Sr-Y-Pd compound SrYPd2 in P4/mmm, (001) slab | r2SCAN+rVV10 | work function 2.30 eV
hcp Gd in P63/mmc | r2SCAN+rVV10 | net magnetic moment 7.93 μB/atom; vs expt.: saturation moment per atom = 7.55 μB (0 K)
Pt2Ga2Al in P-3m1, interstitial C | DFT (r2SCAN) | binding energy of one added C atom -3.87 eV | volume that one added C atom takes up 11.5 Å³ | change of the cell's net moment with one C atom added 0.00 μB
(001)-oriented monoclinic Ni3Se4 surface, no spin | RPBE | work function 4.92 eV
cadmium gallium telluride (Cd3Ga2Te6) in C2 | r2SCAN+rVV10 | bulk modulus 35 GPa
zinc-blende CdS in F-43m | hybrid DFT (HSE06) | computed least direct gap 2.11 eV | computed band gap with spin-orbit coupling 2.08 eV; vs expt.: band gap = 2.4 eV (sphalerite), band gap = 2.42 eV (sphalerite, 298 K)
(115)-oriented orthorhombic Cr2B surface | DFT (r2SCAN) | surface energy 3.39 J/m2
Y-Ni-Ag compound YNiAg in Cmcm | DFT (r2SCAN) | volume 18.7 Å³/atom
Ag2 Ge1 Hg1 Se3 Te1 in Cm, point defect Na_i | the study of a defect (r2SCAN+rVV10, against HSE06's band edges) | defect's formation energy in mid-gap, under the growth that favours it 0.68 eV | interstitial's formation energy in mid-gap, from its element -1.42 eV
C2 Ca1 O6 Sr1 in P2_1/m | DFT (r2SCAN) | bulk modulus 71 GPa
ruthenium boride (RuB4) in Pmmn, (110) slab | DFT (r2SCAN) | work function 5.36 eV
gallium aluminum nitride (Ga15AlN16) in Im-3m | r2SCANh | computed band gap 2.04 eV
Mg2 P1 Sb3 Sn2 in C2 | r2SCAN+rVV10 | density 4.48 g/cm³ | energy above competing phases 83 meV/atom | cohesive energy 3.04 eV/atom
gadolinium hydride (GdH2) in Fm-3m, point defect C_i | DFT (r2SCAN) | binding energy of one added C atom -1.16 eV | volume that one added C atom takes up 6.9 Å³ | change of the cell's net moment with one C atom added 0.00 μB
Ga1 Se3 Si1 in P-31m | r2SCAN+rVV10 | net magnetic moment 0.00 μB/atom
PbSc3N2 in P63/mmc | DFT (r2SCAN) | volume 15.3 Å³/atom
Hf-Ti-Ir compound HfTiIr in Imma | DFT (r2SCAN) | bulk modulus 193 GPa
hafnium aluminum germanide (Hf3AlGe5) in Amm2, (102) slab | DFT (r2SCAN) | surface energy 1.43 J/m2
manganese beryllium silicide (MnBe2Si) in R3m | DFT-PBEsol | bulk modulus 148 GPa
calcium rhodium germanide (CaRh4Ge6) in I-42m | DFT (r2SCAN) | volume 17.5 Å³/atom
Mg4Ti5SiO16 in Cm | r2SCANh | net magnetic moment 0.00 μB/atom
zirconium tungsten oxide (ZrWO4) in I4_1/amd | r2SCAN+U | shear modulus 143 GPa | Young's modulus 366 GPa
As1 Bi1 Ge1 Zn1 in R3m | r2SCAN+rVV10 | net magnetic moment 0.00 μB/atom
zirconium zinc arsenide (Zr2ZnAs) in P2_1/m, (20-1) slab | DFT (r2SCAN) | surface energy 1.64 J/m2